First-principles data

| Crystal | Space group | System | Functional | Result |
|---|---|---|---|---|
| SnHfGaBiO8 | Imm2 | - | r²SCAN | D_calc 8.05 g/cm^3; ΔE vs. competing phases 74 meV/atom; cohesive energy of the solid 5.18 eV atom⁻¹ |
| Al2Hf | P6_3/mmc | no spin | r²SCAN | D_calc 7.55 g/cm^3; cohesive energy of the solid 5.06 eV atom⁻¹; Fermi-level density of states 0.235 per eV per atom |
| TiSc14GdO24 | P1 | - | r²SCAN | D_calc 4.20 g/cm^3; ΔE vs. competing phases 26 meV/atom; cohesive energy of the solid 7.12 eV atom⁻¹ |
| Ra2P | I-42d | - | r2SCAN+D4 | D_calc 6.14 g/cm^3; ΔE vs. competing phases 23 meV/atom; Fermi-level density of states 0.18 per eV per atom |